DFT results

At the MGGAC level, C20Cl14N4 (P-1) (at 3 GPa) shows a theoretical minimum direct energy gap of 1.580 eV.

According to PBEsol, ordered RbZnP0.5As0.5 (P3m1) has a volumetric mass density of 3.880 g/cc, an average nearest-neighbor distance of 2.724 Å, a cell length a of 4.148 Å, a c-axis length of 11.71 Å and a mean bond length between the Zn site and its 3 nearest neighbours of 2.401 Å.

At the r²SCAN+D3(BJ) level, ordered Hf0.5Zr0.25Ti0.25Se2 (P2) (-0.8% (100) biaxial strain) shows a V/N of 24.1 A^3/atom.

At the PBEsol level, CoZn6Pd (P4/mmm) (at 15 GPa) shows a density of states within about 0.2 eV of the Fermi energy of 0.461 states/eV per atom.

At the r2SCAN level, ditungsten boride (I4/mcm) (pressure: 3 GPa) shows a ΔV/V0 of -0.850 %.

At the SOGGA level, ordered HgS0.4Se0.4Te0.2 (C2/m) shows a density of states within about 0.2 eV of the Fermi energy of 0.359 states/eV per atom.

According to r2SCAN, HgAg2GeO4 (Ama2) has a theoretical band gap of 0.00 eV.

At the r2SCAN level, Sn4AsP3 (Pm-3m) shows an enthalpy of formation of 0.00 eV atom⁻¹.

According to PBEsol, ZnPt3Mn2 (P-3m1) (remark: not the ground state) has a net magnetic moment μ of 1.44 μB/atom.

According to rMS-RPBEl, C12H8AgN5O3 (C2) (remark: doubtful: it includes the strain energy of another functional's geometry) has an enthalpy of formation of 0.08 eV atom⁻¹.

According to mBEEF, GeSe (Pmma) has a reflectivity at 589 nm of 21.10 %, a real refractive index (589 nm) of 2.686, an extinction coefficient κ (λ = 589 nm) of 0.176, a real refractive index (193 nm) of 1.868 and an extinction coefficient κ (λ = 193 nm) of 2.410. Experiment gives GeSe (Pnma) a refractive index of 4.25 (at 589 nm).

According to BEEF-vdW, C4H10Br2CuN10 (P-1) has a largest local magnetic moment (spin contribution) of 0.485 μ_B.